Computed values

When a neutral Se vacancy (next to 1 Al, 2 Cr and 1 Zn) in Zn2Cr3AlSe8 (R-3m) (28-atom cell, from the pure elements) is calculated with r²SCAN, the formation energy is 3.23 eV.
When a (101̄0)-oriented Nb₂ZrCN₂ surface (#164) (film 10.9 angstroms in thickness) is calculated with optB88-vdW, the work function is 4.34 eV.
We ran r²SCAN on a (010)-oriented Zn₂Ca₃Ge₄ surface (#12) (film 8.4 angstroms in thickness) and found that its mean distance to the nearest neighbour is 2.663 Å, its distance between the film's outermost nuclei is 6.688 Å and its shortest distance between two atoms is 2.459 Å.
When ordered Hf₂Fe₂IrRhAl₁.₅In₀.₅ (#42) is calculated with TPSS, the density of states within about 0.4 eV of the Fermi level is 0.238 states/eV per atom.
We ran HSEsol on CoTaSi (#62) and found that its density of states within about 0.4 eV of the Fermi level is 0.213 states/eV per atom.
We ran GGA-PBEsol on Cu-site Pt (Pt_Cu) in CsCl-type CuPd (site fraction 1/16) and found that its substitution energy is 0.49 eV.
We ran AM05 on CoIr₂W (#40) (remark: doubtful: it includes the strain energy of another functional's geometry) and found that its formation energy is -0.27 eV/atom.
When N-site S (S_N) (site 1 of 6) in In₂Sc₃YN₆ (#156) (site fraction 1/24) is calculated with LDA, the calculated widest gap near the Fermi level is 0.362 eV and the calculated gap between filled and empty levels is 0.000 eV.